Relaxed structures from a DFT study of an As dangling bond (backed by two Ga and one Al) near the interface of Al2O3 on As-terminated GaAs(001)

They can include metastable forms and reference structures, such as a clean host or a free molecule. Learned potentials proposed many of the starting structures, and made any amorphous part.

A reaction's end (Al56As56FGa48H5O78), relaxed in r2SCAN:
244
Lattice="11.3358 0 0 0 11.3358 0 -0.0883 -0.3394 31.3893" pbc="T T T"
As 9.678 3.545 0.02
As 3.842 3.708 0.34
As 7.538 7.333 0.315
As 0.822 0.32 0.392
As 1.891 7.227 0.519
As 10.311 9.951 0.583
As 4.859 10.17 0.741
As 6.591 0.599 0.924
Ga 8.632 5.322 1.379
Ga 11.13 2.521 1.634
Ga 5.486 2.706 1.816
Ga 2.808 5.331 1.797
Ga 0.108 8.108 1.935
Ga 5.915 8.212 1.895
Ga 2.762 11.035 1.893
Ga 8.594 10.941 2.097
As 7.149 4.027 3.047
As 1.333 3.878 3.134
As 9.882 6.687 3.132
As 4.3 6.809 3.157
As 4.144 1.204 3.284
As 9.94 1.176 3.32
As 1.482 9.559 3.357
As 7.157 9.565 3.474
Ga 8.447 2.609 4.617
Ga 11.309 5.31 4.582
Ga 5.716 5.36 4.56
Ga 2.744 2.593 4.684
Ga 2.906 8.124 4.706
Ga 8.59 8.085 4.727
Ga 0.024 11.038 4.699
Ga 5.622 11.08 4.679
As 4.256 3.984 6.021
As 1.418 6.707 6.034
As 1.413 1.119 6.114
As 7.073 1.151 6.05
As 9.897 3.952 6.067
As 7.087 6.726 6.085
As 4.257 9.615 6.091
As 9.963 9.583 6.086
Ga 11.302 2.52 7.495
Ga 5.645 2.553 7.458
Ga 2.838 5.346 7.488
Ga 8.493 5.334 7.513
Ga 0.04 8.152 7.471
Ga 5.684 8.19 7.482
Ga 2.832 11.022 7.515
Ga 8.498 11.024 7.455
As 4.261 1.123 8.891
As 9.898 1.091 8.902
As 1.408 3.923 8.896
As 7.062 3.925 8.907
As 4.248 6.784 8.893
As 9.926 6.769 8.885
As 1.418 9.573 8.899
As 7.095 9.608 8.89
Ga 2.828 2.512 10.319
Ga 8.474 2.506 10.321
Ga -0.02 5.337 10.305
Ga 5.664 5.372 10.308
Ga 2.83 8.178 10.333
Ga 8.506 8.175 10.306
Ga -0.024 10.972 10.3
Ga 5.685 11.046 10.304
As 1.404 1.052 11.683
As 4.247 3.966 11.712
As 9.855 3.964 11.721
As 1.402 6.73 11.725
As 7.099 6.759 11.737
As 4.255 9.631 11.698
As 9.885 9.579 11.745
As 7.101 1.089 11.764
Ga 11.262 2.462 13.018
Ga 5.698 2.585 13.113
Ga 11.273 8.101 13.122
Ga 5.694 8.235 13.084
Ga 2.842 11.022 13.146
Ga 2.813 5.33 13.171
Ga 8.458 5.346 13.248
Ga 8.502 10.993 13.221
As 1.366 3.784 14.436
As 9.961 1.105 14.546
As 4.266 1.206 14.486
As 4.299 6.83 14.503
As 1.39 9.508 14.463
As 7.043 9.556 14.62
As 7.044 3.906 14.688
As 9.914 6.743 14.673
Ga 11.232 5.046 15.907
Ga 2.837 8.192 15.922
Ga 0.119 10.987 15.906
Ga 5.664 11.147 15.905
Ga 2.802 2.508 15.992
Ga 5.492 5.325 16.026
Ga 8.538 2.441 16.083
Ga 8.541 8.237 16.127
As 1.921 6.078 17.007
As 9.584 10.158 17.145
As 3.707 10.21 17.153
As 1.857 0.623 17.395
As 3.703 4.358 17.438
As 7.039 1.035 17.541
As 10.132 3.596 17.5
As 7.05 6.698 17.502
H 5.941 2.122 17.71
H 1.436 6.311 18.422
Al 8.692 5.208 18.581
Al 10.03 9.833 19.413
Al 4.234 10.25 19.503
O 9.728 6.108 19.684
Al 6.386 7.386 19.723
O 10.893 8.321 19.956
O 5.056 8.721 20.019
O 5.303 0.278 20.086
O 8.172 4.33 20.137
O 8.396 10.12 20.11
O 2.227 7.485 20.232
O 2.565 10.303 20.172
Al 7.26 0.116 20.28
O 2.715 1.98 20.261
Al 1.468 0.563 20.407
O 5.463 3.234 20.402
O 5.119 6.245 20.446
Al 1.183 9.064 20.393
O 0.053 10.645 20.41
O 8.249 1.59 20.546
Al 4.43 1.781 20.567
O 0.248 1.953 20.595
O 0.342 4.622 20.612
Al 3.933 7.54 20.708
Al 7.231 3.055 20.792
O 2.828 4.676 20.799
Al 1.532 5.904 20.778
O 7.735 7.734 20.792
Al 1.52 3.259 20.934
Al 9.875 4.75 20.914
Al 9.584 7.413 20.915
Al 4.58 4.683 21.115
Al 9.975 1.649 21.272
Al 7.858 9.227 21.859
O 9.683 3.257 22.051
O 9.595 8.897 22.143
O 7.192 10.913 22.107
O 9.724 6.047 22.163
O 1.058 9.046 22.17
O 1.756 0.612 22.28
O 4.384 1.685 22.337
O 3.754 7.701 22.443
Al 10.926 10.115 22.382
O 10.132 0.395 22.489
O 1.304 6.36 22.497
O 6.992 2.879 22.568
O 4.835 4.504 22.833
O 1.463 3.436 22.883
O 4.123 10.233 22.941
Al 3.387 0.382 23.019
Al 2.059 7.896 23.02
O 6.66 8.52 23.158
Al 4.92 8.802 23.269
Al 5.43 2.603 23.429
Al 8.551 3.045 23.393
Al 1.329 1.792 23.569
Al 7.492 0.217 23.74
Al 1.284 5.054 23.697
Al 9.505 5.926 23.886
O 8.62 1.539 24.222
O 11.189 10.316 24.186
O 8.447 4.501 24.319
O 5.996 0.929 24.364
O 8.721 7.39 24.434
Al 10.029 0.397 24.525
O 2.728 1.124 24.496
O 8.636 10.405 24.546
O -0.051 1.784 24.606
Al 4.575 5.046 24.564
O 11.067 5.365 24.632
O 2.752 5.608 24.559
O 2.046 8.459 24.679
Al 6.72 7.659 24.809
O 4.932 3.313 24.935
O 4.911 8.242 24.942
O 6.244 5.926 24.991
Al 9.098 8.879 25.323
Al 0.762 9.5 25.395
Al 7.452 4.867 25.786
Al 3.47 8.999 25.823
Al 5.601 0.362 26.001
O 4.237 10.593 25.961
Al 2.836 0.536 26.185
O 7.553 8.518 26.252
O 10.706 8.731 26.282
Al -0.047 1.971 26.388
Al 2.725 6.047 26.353
O 1.897 10.331 26.388
O 10.274 0.493 26.488
O 4.122 5.026 26.476
Al 10.791 5.14 26.479
O 8.916 5.615 26.539
Al 4.708 3.379 26.715
O 4.445 1.517 26.838
O 1.683 1.851 26.818
O 6.976 0.05 26.94
O 10.56 3.462 26.91
O 6.536 3.812 26.936
O 1.125 5.644 26.9
O 3.169 7.678 26.984
Al 7.689 8.419 27.979
Al 11.096 8.672 28.1
Al 10.298 0.288 28.259
Al 8.788 5.665 28.31
O 3.756 3.148 28.449
O 10.514 5.555 28.486
O 7.405 6.755 28.484
Al 1.686 2.343 28.568
O 9.384 8.611 28.613
Al 6.93 0.135 28.657
Al 4.431 1.396 28.742
O 11.15 1.764 28.681
Al 6.812 3.566 28.707
O 1.028 7.624 28.676
O 0.177 10.332 28.652
O 8.488 4.023 28.835
Al 1.008 5.734 28.837
Al 2.943 7.7 28.792
Al 10.5 3.542 28.946
O 5.134 -0.232 29.01
O 6.235 1.93 28.988
O 1.004 3.909 28.975
O 8.787 -0.006 29.135
O 2.646 0.877 29.06
O 2.875 5.884 29.077
O 7.081 9.528 29.233
O 5.683 4.876 29.347
O 4.832 7.783 29.305
O 2.948 9.442 29.344
Al 1.735 10.726 29.548
Al 3.929 4.522 29.607
Al 6.106 6.578 29.744
Al 4.75 9.544 29.734
Al 8.775 9.699 29.977
H 1.071 2.277 30.73
F 0.67 5.911 30.659
H 6.863 0.464 30.858
H 1.78 2.483 30.921

A reaction's end (Al56As56FGa48H5O78), relaxed in r2SCAN:
244
Lattice="11.3358 0 0 0 11.3358 0 -0.0883 -0.3394 31.3893" pbc="T T T"
As 9.579 3.425 0.061
As 0.901 0.34 0.284
As 1.113 6.56 0.266
As 7.58 7.339 0.287
As 4.591 4.524 0.506
As 10.336 10.006 0.541
H 0.057 5.507 0.558
As 4.881 10.146 0.73
As 6.583 0.592 0.923
Ga 8.555 5.291 1.413
Ga 11.193 2.449 1.564
Ga 2.749 5.381 1.748
Ga 5.431 2.668 1.811
Ga 0.032 8.09 1.834
Ga 2.761 10.998 1.849
Ga 5.915 8.182 1.883
Ga 8.61 10.951 2.082
As 1.353 3.845 3.078
As 7.113 3.975 3.064
As 9.853 6.678 3.127
As 4.238 6.84 3.147
As 4.11 1.166 3.266
As 9.97 1.175 3.296
As 1.456 9.502 3.265
As 7.172 9.549 3.446
Ga 11.319 5.299 4.532
Ga 5.663 5.361 4.516
Ga 8.47 2.605 4.61
Ga 0.026 10.991 4.643
Ga 2.723 2.566 4.669
Ga 8.569 8.058 4.73
Ga 2.897 8.155 4.695
Ga 5.635 11.06 4.654
As 7.082 1.139 6.027
As 4.24 3.965 5.997
As 9.917 3.952 6.046
As 1.416 6.701 6.003
As 1.395 1.082 6.086
As 7.049 6.705 6.062
As 4.249 9.63 6.085
As 9.96 9.563 6.064
Ga 5.643 2.541 7.433
Ga 8.497 11.006 7.436
Ga 11.299 2.498 7.472
Ga 2.827 5.334 7.463
Ga 8.485 5.326 7.483
Ga 0.034 8.135 7.451
Ga 5.667 8.18 7.466
Ga 2.827 11.024 7.511
As 4.26 1.121 8.882
As 9.893 1.078 8.886
As 1.403 3.907 8.877
As 7.061 3.914 8.886
As 4.236 6.769 8.878
As 9.916 6.758 8.867
As 1.414 9.559 8.883
As 7.088 9.594 8.873
Ga 2.826 2.508 10.31
Ga 8.47 2.494 10.306
Ga -0.028 5.323 10.286
Ga 5.661 5.36 10.291
Ga 2.823 8.165 10.322
Ga 8.501 8.165 10.293
Ga -0.028 10.959 10.286
Ga 5.682 11.035 10.29
As 1.401 1.042 11.672
As 4.246 3.958 11.705
As 9.851 3.952 11.71
As 1.394 6.716 11.713
As 7.096 6.747 11.726
As 4.253 9.619 11.687
As 9.881 9.569 11.735
As 7.098 1.078 11.753
Ga 11.259 2.453 13.01
Ga 5.697 2.573 13.106
Ga 11.269 8.09 13.113
Ga 5.692 8.224 13.076
Ga 2.841 11.011 13.136
Ga 2.81 5.322 13.163
Ga 8.456 5.335 13.24
Ga 8.5 10.985 13.213
As 1.364 3.775 14.432
As 9.959 1.096 14.542
As 4.265 1.194 14.481
As 4.297 6.821 14.498
As 1.387 9.499 14.455
As 7.042 9.547 14.616
As 7.042 3.896 14.685
As 9.911 6.734 14.668
Ga 11.231 5.039 15.907
Ga 2.833 8.182 15.916
Ga 0.122 10.983 15.902
Ga 5.658 11.133 15.905
Ga 2.8 2.496 15.986
Ga 5.491 5.316 16.022
Ga 8.539 2.433 16.084
Ga 8.542 8.232 16.126
As 1.921 6.071 17.008
As 9.593 10.149 17.15
As 3.7 10.199 17.158
As 1.857 0.618 17.396
As 3.702 4.348 17.436
As 7.038 1.02 17.543
As 10.129 3.593 17.504
As 7.049 6.694 17.504
H 5.941 2.105 17.717
H 1.444 6.311 18.425
Al 8.692 5.207 18.588
Al 10.031 9.833 19.422
Al 4.221 10.245 19.51
O 9.729 6.103 19.697
Al 6.385 7.381 19.725
O 10.891 8.322 19.969
O 5.05 8.717 20.03
O 5.296 0.265 20.101
O 8.165 4.33 20.146
O 8.393 10.111 20.114
O 2.558 10.303 20.203
Al 7.258 0.111 20.271
O 2.708 1.964 20.298
O 2.218 7.479 20.256
O 5.455 3.206 20.411
O 5.113 6.238 20.44
Al 1.175 9.062 20.418
O 0.045 10.647 20.445
Al 1.468 0.557 20.471
O 8.256 1.582 20.536
Al 4.42 1.755 20.601
O 0.251 1.947 20.617
O 0.342 4.616 20.642
Al 3.93 7.531 20.715
Al 7.23 3.04 20.78
O 2.823 4.664 20.812
Al 1.532 5.896 20.808
O 7.736 7.726 20.797
Al 9.874 4.747 20.925
Al 9.586 7.411 20.927
Al 1.517 3.25 20.97
Al 4.578 4.67 21.1
Al 9.976 1.641 21.276
Al 7.856 9.228 21.853
O 9.683 3.25 22.048
O 7.193 10.914 22.107
O 9.746 6.048 22.177
O 9.59 8.902 22.157
O 1.044 9.045 22.194
O 1.74 0.627 22.351
O 4.362 1.662 22.372
Al 10.915 10.126 22.409
O 10.12 0.408 22.516
O 1.32 6.355 22.532
O 3.755 7.705 22.45
O 6.997 2.845 22.557
O 4.841 4.503 22.813
O 1.463 3.435 22.927
Al 2.062 7.906 23.035
O 4.075 10.23 23.016
Al 3.36 0.388 23.113
O 6.654 8.526 23.148
Al 4.917 8.812 23.27
Al 5.447 2.57 23.417
Al 8.554 3.029 23.383
Al 7.5 0.207 23.744
Al 1.321 1.803 23.655
Al 1.295 5.053 23.734
Al 9.516 5.924 23.9
O 8.604 1.542 24.248
O 11.192 10.345 24.212
O 8.449 4.499 24.279
O 5.988 0.889 24.365
O 8.707 7.383 24.425
Al 4.591 5.034 24.536
Al 10.025 0.418 24.568
O 2.697 1.108 24.604
O 2.775 5.582 24.592
O 8.642 10.407 24.563
O 11.253 1.84 24.669
O 11.079 5.378 24.682
O 2.041 8.46 24.696
Al 6.715 7.657 24.796
O 4.976 3.31 24.904
O 4.921 8.261 24.943
O 6.235 5.923 24.969
Al 9.085 8.868 25.32
Al 0.751 9.494 25.409
Al 7.454 4.856 25.737
Al 3.471 8.99 25.825
Al 5.592 0.326 26.001
O 4.208 10.586 26.068
O 7.535 8.513 26.238
O 10.688 8.696 26.267
Al 2.787 0.54 26.358
Al 2.771 5.982 26.388
O 1.854 10.316 26.431
O 10.258 0.526 26.524
Al -0.068 2.023 26.462
O 4.167 4.971 26.499
Al 10.795 5.187 26.53
O 8.896 5.584 26.497
Al 4.784 3.349 26.668
O 4.504 1.546 26.829
O 6.97 0.006 26.941
O 1.651 1.973 26.876
O 6.605 3.762 26.881
O 1.186 5.531 26.956
O 3.217 7.63 26.958
O 10.551 3.513 27.073
Al 7.644 8.435 27.965
Al 11.047 8.595 28.09
Al 10.301 0.224 28.277
Al 8.809 5.746 28.257
O 10.524 5.973 28.33
O 3.681 3.068 28.536
O 7.396 6.764 28.454
O 1.113 7.694 28.643
O 9.331 8.65 28.595
O 0.16 10.261 28.631
Al 6.949 0.157 28.654
O 2.702 0.639 28.671
Al 4.463 1.365 28.693
O 11.143 1.716 28.727
Al 1.759 2.242 28.7
Al 6.86 3.574 28.654
O 8.539 4.094 28.83
Al 0.985 5.888 28.811
Al 3.041 7.671 28.753
O 6.28 1.947 28.946
Al 10.29 3.33 29.028
O 5.179 -0.213 29.059
O 8.768 -0.027 29.141
O 2.869 5.851 29.051
O 0.759 4.034 29.203
O 5.696 4.851 29.194
O 4.875 7.726 29.296
O 7.018 9.503 29.251
O 3.041 9.367 29.368
Al 1.784 10.61 29.411
Al 3.949 4.49 29.596
Al 6.13 6.513 29.74
Al 4.875 9.508 29.727
Al 8.729 9.668 30.004
H 0.962 3.89 30.152
F 1.966 2.355 30.418
H 6.864 0.462 30.861

A reaction's end (Al56As56FGa48H5O78), relaxed in r2SCAN:
244
Lattice="11.3358 0 0 0 11.3358 0 -0.0883 -0.3394 31.3893" pbc="T T T"
As 9.677 3.558 0.033
As 3.591 3.593 0.306
As 0.858 0.42 0.378
As 7.395 7.313 0.399
As 1.894 7.252 0.528
As 10.311 10.048 0.583
As 4.826 10.193 0.745
As 6.547 0.633 0.923
Ga 8.559 5.316 1.402
Ga 11.168 2.581 1.621
Ga 5.363 2.727 1.768
Ga 2.776 5.34 1.799
Ga 0.074 8.149 1.905
Ga 2.744 11.07 1.902
Ga 5.824 8.238 1.951
Ga 8.564 10.997 2.094
As 7.07 4.013 3.025
As 9.855 6.712 3.112
As 1.314 3.913 3.169
As 4.251 6.806 3.192
As 4.123 1.214 3.303
As 9.938 1.221 3.301
As 1.455 9.577 3.342
As 7.139 9.595 3.472
Ga 8.412 2.619 4.597
Ga 11.272 5.344 4.589
Ga 5.693 5.369 4.569
Ga 2.724 2.607 4.7
Ga 2.858 8.14 4.714
Ga 8.568 8.105 4.716
Ga -0.007 11.061 4.687
Ga 5.61 11.094 4.691
As 4.236 3.997 6.034
As 1.381 6.727 6.049
As 1.386 1.129 6.115
As 7.056 1.169 6.056
As 9.855 3.973 6.056
As 7.069 6.742 6.08
As 4.23 9.626 6.088
As 9.941 9.6 6.082
Ga 11.27 2.536 7.483
Ga 5.627 2.568 7.466
Ga 2.813 5.362 7.492
Ga 8.469 5.351 7.515
Ga 0.01 8.174 7.48
Ga 5.66 8.202 7.478
Ga 2.81 11.034 7.515
Ga 8.479 11.037 7.455
As 4.242 1.132 8.892
As 9.879 1.105 8.901
As 1.382 3.933 8.892
As 7.044 3.94 8.913
As 4.229 6.796 8.894
As 9.903 6.782 8.89
As 1.399 9.586 8.903
As 7.075 9.618 8.887
Ga 2.806 2.523 10.316
Ga 8.457 2.517 10.323
Ga 11.297 5.348 10.306
Ga 5.645 5.384 10.311
Ga 2.813 8.19 10.335
Ga 8.484 8.186 10.307
Ga 11.294 10.987 10.301
Ga 5.668 11.055 10.304
As 1.389 1.061 11.685
As 4.23 3.973 11.71
As 9.841 3.972 11.723
As 1.388 6.737 11.726
As 7.083 6.768 11.74
As 4.241 9.64 11.7
As 9.87 9.588 11.743
As 7.086 1.096 11.765
Ga 11.249 2.47 13.02
Ga 5.683 2.592 13.112
Ga 11.26 8.109 13.12
Ga 5.68 8.243 13.087
Ga 2.83 11.031 13.147
Ga 2.801 5.337 13.173
Ga 8.444 5.353 13.249
Ga 8.489 10.999 13.222
As 1.358 3.787 14.437
As 9.951 1.107 14.546
As 4.256 1.212 14.489
As 4.29 6.833 14.506
As 1.381 9.514 14.462
As 7.035 9.559 14.623
As 7.033 3.91 14.688
As 9.904 6.747 14.67
Ga 11.224 5.05 15.905
Ga 2.827 8.196 15.921
Ga 0.111 10.99 15.907
Ga 5.659 11.154 15.905
Ga 2.793 2.513 15.998
Ga 5.486 5.328 16.029
Ga 8.53 2.443 16.081
Ga 8.536 8.238 16.128
As 1.91 6.085 17.008
As 9.582 10.155 17.15
As 3.705 10.21 17.152
As 1.852 0.62 17.401
As 3.693 4.366 17.442
As 7.038 1.036 17.543
As 10.136 3.588 17.493
As 7.06 6.686 17.504
H 5.94 2.121 17.716
H 1.419 6.318 18.42
Al 8.704 5.194 18.586
Al 10.042 9.814 19.412
Al 4.248 10.233 19.499
O 9.743 6.09 19.691
Al 6.402 7.37 19.725
O 10.907 8.303 19.954
O 5.07 8.703 20.015
O 5.319 0.258 20.087
O 8.189 4.312 20.143
O 8.409 10.099 20.113
O 2.243 7.464 20.233
O 2.579 10.283 20.167
Al 7.274 0.096 20.288
O 2.733 1.964 20.256
Al 1.484 0.544 20.395
O 5.482 3.218 20.404
O 5.137 6.228 20.447
Al 1.199 9.044 20.389
O 0.068 10.625 20.408
O 8.264 1.571 20.55
Al 4.448 1.765 20.563
O 0.264 1.935 20.597
O 0.359 4.603 20.613
Al 3.949 7.521 20.706
Al 7.249 3.037 20.797
O 2.847 4.657 20.801
Al 1.55 5.884 20.782
O 7.751 7.713 20.797
Al 1.539 3.241 20.932
Al 9.892 4.731 20.92
Al 9.601 7.393 20.921
Al 4.598 4.666 21.118
Al 9.991 1.629 21.275
Al 7.876 9.206 21.863
O 9.701 3.237 22.056
O 9.614 8.875 22.144
O 7.21 10.891 22.112
O 9.743 6.026 22.172
O 1.077 9.024 22.165
O 1.779 0.589 22.268
O 4.405 1.666 22.333
O 3.773 7.679 22.442
Al 10.945 10.092 22.377
O 10.147 0.37 22.487
O 1.322 6.338 22.502
O 7.013 2.866 22.574
O 4.856 4.487 22.835
O 1.486 3.418 22.881
O 4.15 10.209 22.935
Al 3.411 0.356 23.005
Al 2.078 7.875 23.017
O 6.684 8.497 23.166
Al 4.942 8.776 23.27
Al 5.45 2.581 23.429
Al 8.572 3.026 23.402
Al 1.355 1.769 23.554
Al 7.513 0.193 23.745
Al 1.307 5.033 23.703
Al 9.532 5.904 23.899
O 8.641 1.515 24.222
O 11.212 10.295 24.18
O 8.48 4.477 24.341
O 6.015 0.907 24.358
O 8.745 7.367 24.448
Al 10.051 0.372 24.514
O 2.751 1.099 24.482
O -0.029 1.761 24.585
Al 4.605 5.027 24.567
O 11.095 5.344 24.649
O 2.777 5.586 24.562
O 8.656 10.379 24.553
O 2.066 8.441 24.675
Al 6.744 7.634 24.818
O 4.961 3.291 24.937
O 4.93 8.21 24.942
O 6.277 5.902 24.996
Al 9.116 8.856 25.341
Al 0.783 9.481 25.392
Al 7.483 4.849 25.807
Al 3.49 8.972 25.818
O 4.258 10.566 25.944
Al 5.619 0.338 25.992
Al 2.863 0.509 26.166
O 7.573 8.484 26.273
O 10.732 8.713 26.285
Al -0.017 1.945 26.36
Al 2.756 6.019 26.355
O 1.918 10.312 26.385
O 10.31 0.47 26.48
O 4.161 5.013 26.471
Al 10.82 5.099 26.499
O 8.943 5.594 26.572
Al 4.735 3.36 26.715
O 4.462 1.489 26.827
O 1.709 1.824 26.797
O 6.994 0.032 26.929
O 10.597 3.418 26.918
O 1.172 5.572 26.914
O 6.556 3.799 26.953
O 3.178 7.657 26.981
Al 7.711 8.392 28.004
Al 11.123 8.656 28.103
Al 10.33 0.278 28.25
O 3.782 3.127 28.423
Al 8.829 5.637 28.35
Al 1.722 2.315 28.535
O 10.568 5.476 28.474
O 7.444 6.733 28.546
Al 6.946 0.117 28.646
O 9.41 8.616 28.612
Al 4.452 1.374 28.73
O 11.198 1.732 28.702
Al 6.821 3.551 28.726
O 1.039 7.583 28.674
O 0.2 10.315 28.66
Al 1.058 5.682 28.837
Al 2.954 7.683 28.788
O 8.496 4.004 28.861
O 5.145 -0.258 28.993
O 6.246 1.909 28.987
Al 10.546 3.496 28.988
O 8.809 0.014 29.11
O 2.667 0.874 29.075
O 1.06 3.847 29.053
O 2.91 5.863 29.069
O 7.118 9.532 29.237
O 4.844 7.781 29.293
O 2.944 9.428 29.345
O 5.674 4.841 29.392
Al 3.913 4.472 29.625
Al 1.749 10.728 29.558
Al 4.742 9.535 29.741
Al 6.093 6.556 29.763
Al 8.811 9.737 29.957
H 10.119 6.508 30.5
F 0.76 5.851 30.66
H 9.496 6.873 30.697
H 6.845 0.444 30.857

A reaction's end (Al56As56FGa48H5O78), relaxed in r2SCAN:
244
Lattice="11.3358 0 0 0 11.3358 0 -0.0883 -0.3394 31.3893" pbc="T T T"
As 9.695 3.552 0.035
H 4.903 6.409 0.111
As 3.565 3.53 0.297
As 7.603 7.393 0.281
As 0.893 0.415 0.375
As 1.834 7.226 0.541
As 10.343 10.034 0.563
As 4.868 10.166 0.728
As 6.574 0.621 0.908
Ga 8.652 5.359 1.367
Ga 11.206 2.57 1.605
Ga 5.379 2.72 1.749
Ga 2.757 5.303 1.789
Ga 0.07 8.165 1.931
Ga 5.974 8.247 1.902
Ga 2.783 11.055 1.886
Ga 8.605 10.999 2.077
As 7.102 4.032 2.973
As 9.881 6.713 3.136
As 4.313 6.808 3.11
As 1.326 3.895 3.182
As 4.152 1.203 3.291
As 9.97 1.223 3.287
As 1.485 9.582 3.337
As 7.193 9.608 3.475
Ga 5.715 5.367 4.53
Ga 8.434 2.63 4.562
Ga 11.301 5.34 4.6
Ga 2.754 2.593 4.696
Ga 2.915 8.131 4.666
Ga 8.592 8.102 4.731
Ga 0.021 11.062 4.679
Ga 5.635 11.093 4.681
As 7.087 1.175 6.034
As 4.266 3.998 6.013
As 9.872 3.967 6.047
As 1.431 6.731 6.024
As 1.41 1.126 6.112
As 7.08 6.734 6.067
As 4.258 9.617 6.071
As 9.973 9.601 6.078
Ga 5.654 2.567 7.448
Ga 8.504 11.04 7.442
Ga 11.29 2.534 7.476
Ga 8.486 5.348 7.504
Ga 2.843 5.359 7.477
Ga 0.049 8.171 7.463
Ga 5.681 8.197 7.469
Ga 2.835 11.025 7.503
As 4.266 1.131 8.875
As 9.899 1.104 8.895
As 1.404 3.934 8.877
As 7.064 3.938 8.904
As 4.25 6.793 8.887
As 9.929 6.781 8.87
As 1.424 9.584 8.896
As 7.096 9.619 8.872
Ga 2.826 2.52 10.301
Ga 8.476 2.515 10.316
Ga -0.02 5.346 10.293
Ga 5.664 5.381 10.304
Ga 2.832 8.186 10.329
Ga 8.508 8.186 10.291
Ga -0.022 10.984 10.293
Ga 5.688 11.053 10.292
As 1.407 1.062 11.674
As 4.245 3.97 11.701
As 9.858 3.972 11.714
As 1.403 6.735 11.718
As 7.103 6.769 11.727
As 4.259 9.64 11.691
As 9.886 9.587 11.735
As 7.102 1.095 11.756
Ga 11.264 2.468 13.012
Ga 5.697 2.589 13.104
Ga 11.273 8.107 13.113
Ga 5.697 8.241 13.077
Ga 2.845 11.03 13.138
Ga 2.814 5.333 13.164
Ga 8.46 5.353 13.24
Ga 8.503 10.997 13.214
As 1.368 3.787 14.431
As 9.963 1.107 14.539
As 4.268 1.211 14.481
As 4.303 6.833 14.494
As 1.392 9.514 14.454
As 7.046 9.56 14.616
As 7.045 3.91 14.679
As 9.915 6.748 14.666
Ga 11.233 5.05 15.9
Ga 2.838 8.195 15.911
Ga 0.121 10.989 15.901
Ga 5.666 11.152 15.9
Ga 2.803 2.511 15.99
Ga 5.495 5.328 16.02
Ga 8.539 2.443 16.075
Ga 8.543 8.239 16.124
As 1.922 6.083 16.998
As 3.711 10.21 17.147
As 9.589 10.156 17.145
As 1.859 0.622 17.394
As 3.704 4.363 17.433
As 7.042 1.037 17.538
As 10.137 3.594 17.491
As 7.056 6.691 17.501
H 5.944 2.124 17.707
H 1.438 6.321 18.413
Al 8.697 5.196 18.583
Al 10.03 9.817 19.412
Al 4.235 10.236 19.499
O 9.73 6.092 19.692
Al 6.387 7.371 19.723
O 10.892 8.306 19.957
O 5.056 8.706 20.016
O 5.305 0.263 20.086
O 8.177 4.312 20.137
O 8.396 10.103 20.11
O 2.227 7.467 20.234
O 2.565 10.286 20.167
Al 7.261 0.099 20.285
O 2.717 1.965 20.26
Al 1.47 0.546 20.403
O 5.466 3.221 20.405
O 5.121 6.231 20.448
Al 1.184 9.048 20.391
O 0.054 10.628 20.41
O 8.25 1.574 20.551
Al 4.433 1.767 20.566
O 0.249 1.937 20.598
O 0.344 4.605 20.614
Al 3.933 7.525 20.708
Al 7.234 3.04 20.794
O 2.83 4.659 20.802
Al 1.534 5.887 20.783
O 7.736 7.717 20.796
Al 1.522 3.243 20.934
Al 9.877 4.733 20.921
Al 9.586 7.396 20.921
Al 4.582 4.669 21.119
Al 9.976 1.632 21.276
Al 7.86 9.209 21.862
O 9.685 3.24 22.056
O 9.597 8.879 22.145
O 7.194 10.894 22.11
O 9.728 6.028 22.173
O 1.06 9.028 22.168
O 1.761 0.592 22.276
O 4.386 1.672 22.337
O 3.754 7.684 22.444
Al 10.928 10.095 22.382
O 10.134 0.375 22.49
O 1.304 6.341 22.503
O 6.995 2.87 22.571
O 4.835 4.492 22.837
O 1.464 3.417 22.883
O 4.132 10.216 22.935
Al 3.393 0.364 23.014
Al 2.059 7.879 23.021
O 6.664 8.502 23.163
Al 4.923 8.783 23.27
Al 5.432 2.589 23.43
Al 8.553 3.029 23.399
Al 1.331 1.771 23.563
Al 7.493 0.198 23.743
Al 1.286 5.033 23.701
Al 9.514 5.905 23.899
O 8.621 1.519 24.222
O 11.191 10.296 24.187
O 8.457 4.48 24.336
O 5.995 0.911 24.358
O 8.73 7.37 24.444
Al 10.029 0.375 24.52
O 2.731 1.106 24.49
O 8.637 10.384 24.549
O -0.052 1.763 24.597
Al 4.584 5.034 24.57
O 11.076 5.342 24.65
O 2.751 5.586 24.565
O 2.046 8.446 24.679
Al 6.726 7.64 24.813
O 4.949 3.3 24.94
O 4.911 8.216 24.941
O 6.258 5.908 24.995
Al 9.101 8.861 25.333
Al 0.763 9.485 25.401
Al 7.461 4.853 25.803
Al 3.472 8.975 25.821
Al 5.601 0.342 25.995
O 4.24 10.569 25.95
Al 2.843 0.517 26.177
O 7.555 8.496 26.258
O 10.709 8.717 26.292
Al -0.046 1.946 26.374
Al 2.724 6.018 26.357
O 1.9 10.318 26.391
O 10.281 0.471 26.494
O 4.135 5.019 26.472
Al 10.799 5.102 26.5
O 8.934 5.588 26.56
Al 4.716 3.368 26.719
O 4.444 1.495 26.825
O 1.682 1.832 26.806
O 6.981 0.039 26.927
O 10.58 3.427 26.936
O 1.141 5.58 26.933
O 6.536 3.812 26.957
O 3.155 7.654 26.98
Al 7.685 8.379 27.985
Al 11.096 8.649 28.112
Al 10.303 0.265 28.267
Al 8.796 5.63 28.334
O 3.785 3.138 28.422
Al 1.679 2.312 28.548
O 10.527 5.499 28.513
O 7.396 6.712 28.483
Al 6.935 0.114 28.645
O 9.382 8.573 28.622
Al 4.438 1.383 28.73
O 11.167 1.729 28.712
Al 6.801 3.552 28.729
O 1.026 7.592 28.677
O 0.183 10.308 28.663
Al 2.939 7.683 28.785
O 8.479 3.997 28.861
Al 1.018 5.696 28.868
O 5.133 -0.248 28.987
O 6.238 1.909 28.987
Al 10.515 3.505 29.001
O 8.786 -0.037 29.128
O 2.651 0.877 29.06
O 1.032 3.853 29.07
O 2.878 5.864 29.105
O 7.074 9.506 29.222
O 4.839 7.777 29.267
O 2.948 9.427 29.34
O 5.668 4.838 29.421
Al 1.746 10.721 29.544
Al 3.898 4.467 29.639
Al 4.76 9.529 29.715
Al 6.093 6.562 29.754
Al 8.767 9.667 29.985
F 0.636 5.907 30.672
H 6.872 0.44 30.844
H 4.193 6.423 31.251
